{"compound": "InGaN2", "space_group": "No. 156", "method": "DFT (PBEsol)", "lattice constant a [Å]": 3.350, "lattice constant c [Å]": 10.99, "density [g/cm³]": 6.609, "mean distance to the nearest neighbour [Å]": 2.009, "shortest distance from N to its first shell of neighbours [Å]": 1.927, "longest distance from N to its first shell of neighbours [Å]": 2.168}